{"formula": "ordered Ga0.375Al0.625", "sg": "Cmmm, #65", "xc": "r2SCAN, from the optical spectrum", "Drude plasma frequency [eV]": 11.92}
{"formula": "ReSi2N4", "sg": "R3m, #160", "xc": "r²SCAN", "atomic volume [Å³ per atom]": 10.6}
{"formula": "mitrofanovite Pt3Te4", "sg": "R-3m, #166", "xc": "rev-vdW-DF2", "magnetic moment [μB per atom]": 0.00}
{"formula": "KAlTe2", "sg": "C2/c, #15", "xc": "r2SCAN+rVV10", "remark": "without LO-TO splitting", "ω_max(Γ) [1/cm]": 357}